DFT results

FePt4Pd, (101) film, about 11 Å thick, with Co for the outermost Pt | HSE | net magnetization 1.16 μ_B/atom
FeNi6 (space group R-3) | r2SCAN+rVV10 | net magnetization 1.04 μ_B/atom
FeNi₂, (001) slab, about 9 Å thick, with cobalt in place of the outermost iron | GGA-PBEsol | net magnetization 1.22 μ_B/atom
CoPt₄, (101̄1) slab, ~7 Å thick ({733} of the parent cubic lattice), outermost Pt replaced by Ir | r²SCAN | net magnetization 0.73 μ_B/atom
Fe₁₂CoNiPt₂ (space group I4/mmm) | GGA-PBEsol | net magnetization 2.19 μ_B/atom
PtPd₃Ni₄ (space group I4/mmm) | HSE | net magnetization 0.72 μ_B/atom
TiMoVO₆ (space group P4₂nm), (100) face, 7.0 Å thick layer | HSE | net magnetization 0.26 μ_B/atom
TiVO₄ (space group C2/m), (001) face, 12.3 Å thick layer | MVS | net magnetization 0.17 μ_B/atom
Cr4GeC2As (space group P-6m2), (11-20) surface, 4.4 Å film | GGA-PBEsol | net magnetization 0.48 μ_B/atom
UPS (space group P4/nmm), (100) surface, 7.4 Å film | PBEsol+SOC | net magnetization 0.48 μ_B/atom
V₂AgO₆ (space group P1̄), (100) face, 10.4 Å thick layer | PBEsol+SOC (remark: doubtful) | net magnetization 0.04 μ_B/atom
VPd5 (space group Cmmm), (100) surface, 5.8 Å film | r²SCAN | net magnetization 0.28 μ_B/atom